Simulation summary

We ran HSE06+D3 on Sr(OH)Cl [P63mc] and found that its calculated band-gap energy is 6.73 eV.

When zircon ScVO4 is calculated with r2SCAN's bands fitted to HSE06's (with spin-orbit coupling), the band-gap energy of the bands employed, from HSE06 with spin-orbit coupling (SOC) is 4.16 eV.